DFT results

rev-vdW-DF2 predicts that an ordered monolayer of the thiol C11H22S (R-SH → RS* + ½ H2, R = undec-10-enyl) on pristine (111) facet of Al (coverage 3.63 molecules nm⁻², 1 per surface cell) (remark: this kind of calculation missed its lab check; such tilts were far too large) has an inclination of the molecular tails to the surface normal of 50 °.

rev-vdW-DF2 predicts that an ordered monolayer of the sulfonic acid C10H5F17O3S (R-SO3H → RSO3* + H*, R = 1H,1H,2H,2H-perfluorodecyl, H* on a surface anion) on clean monoclinic ZrO2(-111) (coverage 2.25 molecules nm⁻², 1 per surface cell) (remark: this kind of calculation missed its lab check; such tilts were far too large) has an inclination of the molecular tails to the surface normal of 57 °.

rev-vdW-DF2 predicts that an ordered monolayer of the alcohol C10H5F17O (R-OH → RO* + H*, R = 1H,1H,2H,2H-perfluorodecyl, H* on a surface anion) on bare MgO(100) (2.84 molecules per nm², 1 per cell) (remark: this kind of calculation missed its lab check; such tilts were far too large; protons moved, so the layer isn't quite the equation's product) has an inclination of the molecular tails to the surface normal of 39 °.

rev-vdW-DF2 predicts that an ordered monolayer of the sulfonic acid C10H5F17O3S (R-SO3H → RSO3* + ½ H2, R = 1H,1H,2H,2H-perfluorodecyl) on pristine (0001) facet of Co (coverage 2.72 molecules nm⁻², 1 per surface cell) (remark: this kind of calculation missed its lab check; such tilts were far too large) has an inclination of the molecular tails to the surface normal of 47 °.

rev-vdW-DF2 predicts that an ordered monolayer of the alkyne C6H10 (R-C≡CH → RCC* + ½ H2, R = butyl) on bare RuAl(110) (3.99 molecules per nm², 1 per cell) (remark: this kind of calculation missed its lab check; r2SCAN+rVV10's magnetism here may be an artefact; such tilts were far too large) has an inclination of the molecular tails to the surface normal of 42 °.

rev-vdW-DF2 predicts that an ordered monolayer of the amine C18H39N (R-NH2 → RNH2*, R = octadecyl) on unpassivated (110) face of rutile-structured SnO2 (coverage 2.33 molecules nm⁻², 1 per surface cell) (remark: this kind of calculation missed its lab check; sensitive to the slab's thickness; such tilts were far too large) has an inclination of the molecular tails to the surface normal of 66 °.

rev-vdW-DF2 predicts that an ordered monolayer of the amine C8H19N (R-NH2 → RNH2*, R = octyl) on bare β-Mo2N(001) (5.54 molecules per nm², 1 per cell) (remark: this kind of calculation missed its lab check; r2SCAN+rVV10's magnetism here may be an artefact; such tilts were far too large) has an inclination of the molecular tails to the surface normal of 22 °.

rev-vdW-DF2 gives an ordered monolayer of the thiol C4H10S (R-SH → RS* + H*, R = butyl, H* on a surface anion) on bare (10-10)-oriented GaN surface (coverage 3.04 molecules nm⁻², 1 per surface cell) (remark: this kind of calculation missed its lab check; such tilts were far too large) an inclination of the molecular tails to the surface normal of 67 °.

rev-vdW-DF2 predicts that an ordered monolayer of the carboxylic acid C5H10O2 (R-COOH → RCOO* + H*, R = butyl, H* on a surface anion) on clean α-Al2O3(1-102) surface (coverage 4.11 molecules nm⁻², 1 per surface cell) (remark: this kind of calculation missed its lab check; such tilts were far too large) has an inclination of the molecular tails to the surface normal of 44 °.

rev-vdW-DF2 gives an ordered monolayer of the thiol C12H26S (R-SH → RS* + ½ H2, R = dodecyl) on bare Re(0001) (5.08 molecules per nm², 1 per cell) (remark: this kind of calculation missed its lab check; such tilts were far too large) an inclination of the molecular tails to the surface normal of 26 °.

rev-vdW-DF2 predicts that an ordered monolayer of the alcohol C10H5F17O (R-OH → RO* + ½ H2, R = 1H,1H,2H,2H-perfluorodecyl) on pristine (111) facet of Ni (coverage 2.75 molecules nm⁻², 1 per surface cell) (remark: this kind of calculation missed its lab check; such tilts were far too large) has an inclination of the molecular tails to the surface normal of 46 °.

rev-vdW-DF2 predicts that an ordered monolayer of the phosphonic acid C11H25O4P (R-PO(OH)2 → RPO3H* + ½ H2, R = 11-hydroxyundecyl) on pristine (111) facet of Pt (coverage 3.75 molecules nm⁻², 1 per surface cell) (remark: this kind of calculation missed its lab check; such tilts were far too large) has an inclination of the molecular tails to the surface normal of 50 °.

rev-vdW-DF2 gives an ordered monolayer of the thiol C6HF5S (R-SH → RS* + ½ H2, R = pentafluorophenyl) on pristine (111) facet of Ag (coverage 2.78 molecules nm⁻², 1 per surface cell) (remark: this kind of calculation missed its lab check; without the metal adatoms that real thiolates bind; such tilts were far too large) an inclination of the molecular tails to the surface normal of 46 °.

rev-vdW-DF2 gives an ordered monolayer of the carboxylic acid C7H5F9O2 (R-COOH → RCOO* + H*, R = 1H,1H,2H,2H-perfluorohexyl, H* on a surface anion) on pristine (10-10) surface of wurtzite ZnO (coverage 1.99 molecules nm⁻², 1 per surface cell) (remark: this kind of calculation missed its lab check; such tilts were far too large) an inclination of the molecular tails to the surface normal of 83 °.

rev-vdW-DF2 gives an ordered monolayer of the thiol C11H24S (R-SH → RS* + ½ H2, R = undecyl) on pristine (110) facet of Ta (coverage 4.35 molecules nm⁻², 1 per surface cell) (remark: this kind of calculation missed its lab check; such tilts were far too large) an inclination of the molecular tails to the surface normal of 36 °.

rev-vdW-DF2 predicts that an ordered monolayer of the amine C10H6F17N (R-NH2 → RNH2*, R = 1H,1H,2H,2H-perfluorodecyl) on pristine (0001) facet of Ti (coverage 3.37 molecules nm⁻², 1 per surface cell) (remark: this kind of calculation missed its lab check; r2SCAN+rVV10's magnetism here may be an artefact; such tilts were far too large; without spin, though the layer may be magnetic) has an inclination of the molecular tails to the surface normal of 31 °.